Computed values

## Ga6AsP3N2 (space group P1)
r2SCAN+rVV10 results
remark: doubtful: it includes the strain energy of another functional's geometry
energy of mixing from Ga3P2N and Ga3As2N in the Cmc21 structure: 2.833 meV/atom